Cu3FrS2 (P-3m1) by DFT-PBEsol → static dielectric constant 7.3
Mg3MoO6 (R3) by DFT (r2SCAN) → static dielectric constant 17.2
BaCa2O2SrTe2 (P3m1) by DFT-PBEsol → static dielectric constant 12.1
F6PdSr (Fm-3m), (001) biaxial strain, ε = +3% by DFT-PBEsol → static dielectric constant 5.7
Rb2HOBr (P21/m), -1% uniaxial strain along [001] by DFT (r2SCAN) → static dielectric constant 5.7
AcK2ScSe4 (P2/m), at the lattice parameters of K2AcYSe4 by DFT (r2SCAN) → static dielectric constant 25.0
Cs3Rb3H3BrCl2 (Cm) by DFT (r2SCAN) → static dielectric constant 6.6
2H-GaP, (11-20) biaxial strain, ε = +1.5% by DFT-PBEsol (remark: doubtful) → static dielectric constant 12.6; vs expt.: unstrained GaP (zincblende, F-43m): static permittivity = 11.1 (300 K)
Al2GaN4Y (Pmm2), uniaxial [010] strain of +3.6% by r2SCAN+D3(BJ)-ATM → static dielectric constant 10.9
AuCsMgSe2 (P2/c) by DFT (r2SCAN) → static dielectric constant 8.9
3R-CuO2Y by PBEsol+U → static dielectric constant 10.2
CdO16W4Zn3 (P2) by DFT (r2SCAN) → static dielectric constant 17.6
Cs2NaAlH6 (Fm-3m) by DFT (LDA) → static dielectric constant 8.8
Cd2InNaSe4 (I-42m) by DFT-PBEsol (remark: doubtful) → static dielectric constant 9.9
CMgN2 (I-4m2) by DFT-PBEsol → static dielectric constant 5.6
wurtzite-derived N2SiZn, (001) biaxial strain, ε = -0.5% by DFT (r2SCAN) → static dielectric constant 9.2
scheelite SrWO4 (I41/a), -0.75% uniaxial strain along [110] by DFT-PBEsol → static dielectric constant 9.4; vs expt.: unstrained SrWO4 (I41/a): static permittivity = 7.9 (ceramic, microwave frequency)
MgO2Sr (P3121), at the lattice parameters of BaMgO2 by DFT-PBEsol → static dielectric constant 15.6
Ag2AuF6Na3 (C2/m) by r2SCAN+D3(BJ)-ATM → static dielectric constant 5.4
K2TlInCl8 (I-4) by DFT (r2SCAN) → static dielectric constant 7.4
O4PTa (Amm2) by DFT-PBEsol (remark: doubtful) → static dielectric constant 31.2
AsCa2LiNaP (Pm), superlattice period 2 + 2 by DFT (r2SCAN) → static dielectric constant 10.0
ferroelectric LiTaO3 (R3c) by DFT (r2SCAN) → static dielectric constant 37.5; vs expt.: static permittivity = 46 (single crystal, approximate typical value)
Br2CaClSbSr2 (P4/mmm) by DFT-PBEsol → static dielectric constant 16.0